Calculated properties

We ran transition-state theory on HSE06-D3(BJ)//r²SCAN+rVV10 on Hf(NO3)4 adsorbed on OH-terminated a-WO$_{3}$ (4.1 OH/nm²) as a model for tungsten native oxide (surface cell area 1.46 nm²) (remark: not checked against measurements; one patch of a glass that a learned potential made) and found that its Arrhenius parameter E$_{a}$ of molecular desorption at 250 °C is 1.34 eV, its log10 of the molecular desorption rate constant in s⁻¹ at 150 °C is 3.7, its log10 of the molecular desorption rate constant in s⁻¹ at 250 °C is 6.7, its log10 of the molecular desorption rate constant in s⁻¹ at 350 °C is 8.8 and its log10 of the molecular desorption rate constant in s⁻¹ at 450 °C is 10.3.
When MoOCl4 adsorbed on AlN(0001) fully covered by NH$_{2}$ and NH$_{3}$ in a 3:1 ratio, one per top Al site (surface cell area 1.00 nm²) is calculated with transition-state theory on optB88-vdW//r²SCAN+rVV10 (remark: not checked against measurements; an electron probably moves on adsorption; the adsorbed molecule is an ion; the polar slab has an unscreened field), the Arrhenius parameter E$_{a}$ of molecular desorption at 250 °C is 0.88 eV, the log10 of the molecular desorption rate constant in s⁻¹ at 150 °C is 6.1, the log10 of the molecular desorption rate constant in s⁻¹ at 250 °C is 8.1, the log10 of the molecular desorption rate constant in s⁻¹ at 350 °C is 9.5 and the log10 of the molecular desorption rate constant in s⁻¹ at 450 °C is 10.4.
We ran transition-state theory on rev-vdW-DF2//r²SCAN+rVV10 on tetrakis(dimethylamido)hafnium adsorbed on a full inhibitor layer of CF3COOH (bound by CF3COOH → C2OF3* + O* + ½ H2; 3.4 per nm²) on clean W(110) (surface cell area 1.48 nm²) (remark: not checked against measurements; the adsorbed precursor is ionized, so this holds only at about one per cell; with estimated vibrations) and found that its Arrhenius parameter E$_{a}$ of molecular desorption at 250 °C is 0.99 eV, its log10 of the molecular desorption rate constant in s⁻¹ at 150 °C is 7.3, its log10 of the molecular desorption rate constant in s⁻¹ at 250 °C is 9.6 and its log10 of the molecular desorption rate constant in s⁻¹ at 350 °C is 11.1.
We ran transition-state theory on r²SCAN+rVV10 on dicarbonyl(methylcyclopentadienyl)(nitrosyl)molybdenum adsorbed on a full inhibitor layer of bis(dimethylamino)dimethylsilane (bound by SiMe2(NMe2)2 → SiC6H17N2* + ½ H2; 2.0 per nm²), less one molecule per cell, on clean Mo(110) (surface cell area 1.54 nm²) (remark: not checked against measurements; the adsorbed molecule has taken so much charge that it has all but reacted; with estimated vibrations) and found that its Arrhenius parameter E$_{a}$ of molecular desorption at 250 °C is 6.77 eV, its log₁₀ of the Arrhenius prefactor for desorption of the intact molecule, in s⁻¹, at 250 °C is 21.4, its log10 of the molecular desorption rate constant in s⁻¹ at 150 °C is -59.3, its log10 of the molecular desorption rate constant in s⁻¹ at 250 °C is -43.9 and its log10 of the molecular desorption rate constant in s⁻¹ at 350 °C is -33.4.
When phenylphosphonic acid adsorbed on amorphous SiO$_{2}$ surface with an OH density of 4.1 nm⁻² (surface cell area 1.45 nm²) is calculated with transition-state theory on optB88-vdW//r²SCAN+rVV10 (remark: not checked against measurements; one patch of a glass that a learned potential made; the slab has a lower form), the Arrhenius parameter E$_{a}$ of molecular desorption at 250 °C is 1.80 eV, the log10 of the molecular desorption rate constant in s⁻¹ at 150 °C is -1.7, the log10 of the molecular desorption rate constant in s⁻¹ at 250 °C is 2.5, the log10 of the molecular desorption rate constant in s⁻¹ at 350 °C is 5.2 and the log10 of the molecular desorption rate constant in s⁻¹ at 450 °C is 7.2.
When WCl5 adsorbed on a full inhibitor layer of acetic acid (bound by AcOH + OH* → C2H3O2* + H2O; 5.4 per nm²), less one molecule per cell, on amorphous Al$_{2}$O$_{3}$ surface with an OH density of 7.2 nm⁻² (surface cell area 1.11 nm²) is calculated with transition-state theory on r²SCAN+rVV10 (remark: not checked against measurements; one patch of a glass that a learned potential made; the reference layer relaxed to a lower form; the slab has a lower form; with estimated vibrations), the Arrhenius parameter E$_{a}$ of molecular desorption at 400 °C is 1.46 eV, the log₁₀ of the Arrhenius prefactor for desorption of the intact molecule, in s⁻¹, at 400 °C is 18.1, the log10 of the molecular desorption rate constant in s⁻¹ at 250 °C is 4.0, the log10 of the molecular desorption rate constant in s⁻¹ at 400 °C is 7.2 and the log10 of the molecular desorption rate constant in s⁻¹ at 550 °C is 9.1.
When (benzene)(1,3-cyclohexadiene)ruthenium adsorbed on a full inhibitor layer of bis(dimethylamino)dimethylsilane (bound by SiMe2(NMe2)2 → SiC4H12N* + C2H6N*; 1.1 per nm²) on clean (100)-oriented TiN surface (surface cell area 1.78 nm²) is calculated with transition-state theory on r²SCAN+rVV10 (remark: not checked against measurements; its electronic state is in doubt; with estimated vibrations), the Arrhenius parameter E$_{a}$ of molecular desorption at 250 °C is 0.64 eV, the log₁₀ of the Arrhenius prefactor for desorption of the intact molecule, in s⁻¹, at 250 °C is 17.9, the log10 of the molecular desorption rate constant in s⁻¹ at 150 °C is 10.3, the log10 of the molecular desorption rate constant in s⁻¹ at 250 °C is 11.8 and the log10 of the molecular desorption rate constant in s⁻¹ at 350 °C is 12.7.
We ran transition-state theory on optB88-vdW//r²SCAN+rVV10 on tricarbonyl(trimethylenemethane)ruthenium adsorbed on a full inhibitor layer of trimethylamine (bound by NMe3 → C3H8N* + ½ H2; 3.2 per nm²) on bare Ru(0001) (1.57 nm² cell) (remark: not checked against measurements; it binds more strongly between the inhibitors; rates may be too high at low temperature; with estimated vibrations) and found that its Arrhenius parameter E$_{a}$ of molecular desorption at 250 °C is 0.68 eV, its log10 of the molecular desorption rate constant in s⁻¹ at 150 °C is 9.4, its log10 of the molecular desorption rate constant in s⁻¹ at 250 °C is 11.0 and its log10 of the molecular desorption rate constant in s⁻¹ at 350 °C is 12.0.
We ran transition-state theory on optB88-vdW//r²SCAN+rVV10 on (cyclopentadienyl)tris(dimethylamido)hafnium adsorbed on a full inhibitor layer of pivalic acid (bound by tBuCOOH → C5H9O2* + ½ H2; 3.4 per nm²), less one molecule per cell, on clean Cu(111) (surface cell area 1.48 nm²) (remark: not checked against measurements; the inhibitors move aside, over an unknown barrier; with estimated vibrations) and found that its Arrhenius parameter E$_{a}$ of molecular desorption at 250 °C is 1.28 eV, its log10 of the molecular desorption rate constant in s⁻¹ at 150 °C is 3.9, its log10 of the molecular desorption rate constant in s⁻¹ at 250 °C is 6.8 and its log10 of the molecular desorption rate constant in s⁻¹ at 350 °C is 8.8.
When tricarbonyl(trimethylenemethane)ruthenium adsorbed on a full inhibitor layer of butylamine (bound by BuNH2 → C4H11N*; 1.7 per nm²) on amorphous Si$_{3}$N$_{4}$ with 4.3×10¹⁴ cm⁻² NH$_{2}$ and 4.3×10¹⁴ cm⁻² NH (surface cell area 1.16 nm²) is calculated with transition-state theory on HSE06-D3(BJ)//r²SCAN+rVV10 (remark: not checked against measurements; one patch of a glass that a learned potential made; the reference layer relaxed to a lower form; the slab has a lower form; with estimated vibrations), the Arrhenius parameter E$_{a}$ of molecular desorption at 250 °C is 0.67 eV, the log10 of the molecular desorption rate constant in s⁻¹ at 150 °C is 9.5, the log10 of the molecular desorption rate constant in s⁻¹ at 250 °C is 11.1 and the log10 of the molecular desorption rate constant in s⁻¹ at 350 °C is 12.1.
We ran transition-state theory on rev-vdW-DF2//r²SCAN+rVV10 on pyridine adsorbed on bare Pt(111) (1.07 nm² cell) (remark: this method missed its lab check on desorption; its electronic state is in doubt) and found that its Arrhenius parameter E$_{a}$ of molecular desorption at 250 °C is 1.56 eV, its log10 of the molecular desorption rate constant in s⁻¹ at 150 °C is 0.5, its log10 of the molecular desorption rate constant in s⁻¹ at 250 °C is 4.1, its log10 of the molecular desorption rate constant in s⁻¹ at 350 °C is 6.5 and its log10 of the molecular desorption rate constant in s⁻¹ at 450 °C is 8.2.
We ran transition-state theory on ωB97M-V//r²SCAN+rVV10 on tetrakis(dimethylamido)hafnium adsorbed on a full inhibitor layer of (diethylamino)trimethylsilane (bound by SiMe3(NEt2) + H* → SiC3H9* + C4H11N; 2.5 per nm²) on amorphous HfO2 with 6.7 OH per nm² (1.19 nm² cell) (remark: not checked against measurements; one patch of a glass that a learned potential made; with estimated vibrations) and found that its Arrhenius parameter E$_{a}$ of molecular desorption at 250 °C is 0.90 eV, its log10 of the molecular desorption rate constant in s⁻¹ at 150 °C is 8.3, its log10 of the molecular desorption rate constant in s⁻¹ at 250 °C is 10.4 and its log10 of the molecular desorption rate constant in s⁻¹ at 350 °C is 11.8.
We ran transition-state theory on HSE06-D3(BJ)//r²SCAN+rVV10 on bis(cyclopentadienyl)ruthenium adsorbed on Cu$_{2}$O(100) surface bearing 5.6 bridging OH groups per nm², representing the native oxide of copper (surface cell area 1.43 nm²) (remark: not checked against measurements) and found that its Arrhenius parameter E$_{a}$ of molecular desorption at 250 °C is 0.83 eV, its log10 of the molecular desorption rate constant in s⁻¹ at 150 °C is 6.4, its log10 of the molecular desorption rate constant in s⁻¹ at 250 °C is 8.3, its log10 of the molecular desorption rate constant in s⁻¹ at 350 °C is 9.6 and its log10 of the molecular desorption rate constant in s⁻¹ at 450 °C is 10.5.
We ran transition-state theory on HSE06-D3(BJ)//r²SCAN+rVV10 on HfCl4 adsorbed on hydroxylated (-111) surface of monoclinic ZrO$_{2}$, with 4.5 bridging OH groups per nm² (surface cell area 1.33 nm²) (remark: not checked against measurements; includes a rearrangement of the surface) and found that its Arrhenius parameter E$_{a}$ of molecular desorption at 250 °C is 3.78 eV, its log10 of the molecular desorption rate constant in s⁻¹ at 150 °C is -27.7, its log10 of the molecular desorption rate constant in s⁻¹ at 250 °C is -19.1, its log10 of the molecular desorption rate constant in s⁻¹ at 350 °C is -13.2 and its log10 of the molecular desorption rate constant in s⁻¹ at 450 °C is -9.0.